DFT results

graphite (C) in P63/mmc, sheet, 1 layer; optB88-vdW; cleavage energy: 0.43 J/m2
BiSbSTe2 in R3m, sheet, 2 layers; PET-OMAD-S+D3(BJ) (machine-learned potential); cleavage energy: 0.75 J/m2
rhombohedral InTe in R3m, No. 160, free-standing 2D crystal, 3 ML; PBE+D3(BJ); cleavage energy: 0.32 J/m2
monoclinic ordered InTe0.25Se0.5S0.25 in Cm, No. 8, free-standing 2D crystal, layer count 1; r²SCAN+D3(BJ); cleavage energy: 0.24 J/m2
InSe in R3m, sheet, 2 layers; PBE+D4; cleavage energy: 0.32 J/m2
rhombohedral ScSbSe2Te in R3m, No. 160, free-standing 2D crystal, layer count 1; LDA; cleavage energy: 0.35 J/m2
monoclinic PbGeAs2 in Cm, No. 8, free-standing 2D crystal, 2 ML; MACE-MPA-0+D3(BJ) (machine-learned potential); cleavage energy: 0.65 J/m2
trigonal HfSTe in P3m1, No. 156, free-standing 2D crystal, layer count 1; PBE+D3(BJ); cleavage energy: 0.43 J/m2